{"formula": "o-hafnium dioxide", "sg": "No. 29", "case": "nearest-neighbor H_i–H_i pair, charge 0, C1 symmetry, local vibrational mode: the highest of 4, mainly a stretch of H-H", "xc": "r²SCAN", "remark": "the neighbours' giving way would lower it by roughly 1%", "anharmonic fundamental frequency in the independent-mode approximation [1/cm]": 3961, "anharmonic v = 0 → 2 transition wavenumber [1/cm]": 7683, "anharmonic fundamental frequency with both H atoms replaced by D [1/cm]": 2853, "hydrogen-to-deuterium ratio of anharmonic vibrational wavenumbers": 1.389, "anharmonic frequency shift relative to the harmonic value [%]": -5.7}